First-principles data

## Sc4SbSe2 (Cmcm)
r2SCAN meta-GGA results
calculated band gap with SOC: 0.00 eV

## MgMn3O(PO4)3 (P21/m)
r2SCAN+U results
shear modulus of elasticity: 49.4 GPa
E: 127 GPa
Poisson ratio: 0.29
density: 3.66 g/cc
incompressibility K: 89.2 GPa
universal anisotropy: 1.7

## Ta2NiPt (P4mm)
r2SCAN meta-GGA results
shortest Ta–Ni distance: 2.59 Å
shortest Ta–Pt distance: 2.69 Å

## henmilite Ca2Cu[B(OH)4]2(OH)4 (P-1)
r2SCAN meta-GGA results
electron effective mass m_n* (density of states): 4.8 m0
conduction band effective density of states N_c at 300 K: 2.6e+20 per cm³
energy difference from the first conduction band to the next with the same spin: 0.02 eV
energy of the opposite-spin conduction band minimum above the CBM: 2.18 eV
hole effective mass m_p*: 8.7 m0
valence-band density-of-states effective mass: 5.5 m0

## MgAg2Zn (Imm2)
r2SCAN meta-GGA results
real part ε_1 of the complex permittivity for 633 nm light: -17
imaginary part of the dielectric function at 633 nm: 14

## SrPuO2(TeO3)2 (C2/m)
r2SCAN+rVV10 results
electron occupation of the 6d subshell per plutonium atom: 1.6
mean energy of the filled plutonium 6d states measured from the valence band edge: -3.86 eV
electron occupation of the 5f subshell per plutonium atom: 4.8
mean energy of the filled plutonium 5f states measured from the valence band edge: -1.67 eV
electron occupation of the 5s subshell per tellurium atom: 1.3
mean energy of the filled tellurium 5s states measured from the valence band edge: -7.90 eV

## LaCr3Ti4O12 (Im-3)
HSE06 hybrid DFT results
largest absolute integrated magnetization in any Cr atomic sphere: 3.12 Bohr magnetons
largest absolute integrated magnetization in any Ti atomic sphere: 0.21 Bohr magnetons

## CsAg2BiS3 (P21/c)
r2SCAN+rVV10 results
average net Bader charge per Cs atom: 0.80 e
average net Bader charge per Ag atom: 0.30 e
average net Bader charge per Bi atom: 1.36 e
average net Bader charge per S atom: -0.92 e

## AgMgCr4Se8 (F-43m)
r2SCAN meta-GGA results
bulk modulus: 71 GPa

## TaFeIrPt (Pmmm)
r2SCAN meta-GGA results
bare conduction-electron plasma energy E_p: 4.31 eV
minimum principal-axis bare plasma energy ħω_p,min: 4.18 eV
lowest plasmon energy: 14.48 eV
solar absorptance at zero transmittance: 43 %
T_vis of a 10 nm film: 10 %
width of the photon-energy range with hyperbolic dispersion: 0.00 eV

## Ca2LaMoO6 (P-1)
r2SCAN+U results
principal EFG component V_zz at the Ca site: 4.12 ×10²¹ V/m²
Ca quadrupolar asymmetry parameter η_Q: 0.22
unsigned quadrupole coupling constant (QCC) of Ca: 4.06 MHz
frequency of the uppermost Ca NQR line: 0.867 MHz
principal EFG component V_zz at the La site: -22.6 ×10²¹ V/m²
La quadrupolar asymmetry parameter η_Q: 0.43

## TlPm(SeO3)2 (C2/c)
r2SCAN meta-GGA results
electron effective mass m_n* (density of states): 2.1 m0
conduction band effective density of states N_c at 300 K: 7.5e+19 per cm³
energy separation between the two lowest conduction bands: 0.21 eV
hole effective mass m_p*: 2.5 m0
valence-band density-of-states effective mass: 6.2 m0
N_V (300 K): 3.9e+20 per cm³

## LiFeHP2O7 (P-1)
r2SCAN+U results
electron occupation of the 3d subshell per iron atom: 6.2
mean energy of the filled iron 3d states measured from the valence band edge: -3.16 eV
electron occupation of the 1s subshell per hydrogen atom: 0.3
mean energy of the filled hydrogen 1s states measured from the valence band edge: -9.25 eV
electron occupation of the 3p subshell per phosphorus atom: 1.0
mean energy of the filled phosphorus 3p states measured from the valence band edge: -7.05 eV

## CeNpPO (Cmc21)
r2SCAN+rVV10 results
ΔE_f: -2.1 eV per atom

## ErCrO4 (I41/a)
r2SCAN+U results
mean Cr spin moment together with the spin it induces in its surroundings: 1 Bohr magnetons

## Sc2W3Si4 (P21/c)
r2SCAN meta-GGA results
average interband ε₂ between 800 and 2500 nm: 37